DFT results

With r2SCAN+rVV10, we obtain for KS3 in P21/c an elastic constant (C46) of -0.6 GPa.
With DFT (r2SCAN), we obtain for HfTi2Ni2Pd2As4 in Pm, monoclinic an elastic constant (C46) of -1.3 GPa.
Calculations on Hf2NbC3 in Immm, orthorhombic with DFT (r2SCAN) yield an elastic constant (C11) of 538 GPa, an elastic constant (C12) of 117 GPa, an elastic constant (C13) of 149 GPa, an elastic constant (C22) of 578 GPa, an elastic constant (C23) of 117 GPa and an elastic constant (C33) of 537 GPa.
Calculations on Ti4Pd3Al2 in C2/m with DFT (r2SCAN) yield an elastic constant (C44) of 78.6 GPa, an elastic constant (C55) of 59.7 GPa, an elastic constant (C66) of 79.8 GPa, an elastic constant (C15) of 27.5 GPa, an elastic constant (C25) of 6.5 GPa and an elastic constant (C35) of -49.4 GPa.